PBEsol on rescaled r²SCAN geometries predicts that an additional C atom in a-Ta4N (in one cell, at the most stable site, with nearby atoms Ta 2.16, Ta 2.18, Ta 2.19, Ta 2.22, Ta 2.25, Ta 2.28 Å away, without zero-point energy) (remark: not checked against measurements; a cell of the glass isn't fully settled; a most stable site has a host atom moved to another place, and a lower one may have been missed; a learned potential made the glass) has a dissolution energy at the most stable site, per atom, with diamond as reference of -1.52 eV.
r²SCAN predicts that an additional O atom in a-Hf41Si11N48 (mean over cells, without zero-point energy) (remark: not checked against measurements; a most stable site has a host atom moved to another place, and a lower one may have been missed; a learned potential made the glass) has an E_sol (most stable site, per atom, vs. triplet O2 gas) of -5.47 eV.
PBEsol on rescaled r²SCAN geometries predicts that an additional C atom in a-Ir45Ta55 (in one cell, at the most stable site, with nearby atoms Ta 2.09, Ta 2.11, Ta 2.16, Ta 2.20, Ta 2.27, Ta 2.34 Å away, without zero-point energy) (remark: not checked against measurements; a learned potential made the glass) has a dissolution energy at the most stable site, per atom, with diamond as reference of -0.86 eV.
RPBE on rescaled r²SCAN geometries gives an additional F atom in a-W36Si14N50 (in one cell, at the most stable site, with nearby atoms Si 1.62, Si 2.47, N 2.53 Å away, without zero-point energy) (remark: not checked against measurements; the glass itself settled at a site, which makes this unsure; a most stable site has a host atom moved to another place, and a lower one may have been missed; a learned potential made the glass) a solution energy Es per dissolved atom at the energetically preferred site, from F2 gas of -3.94 eV.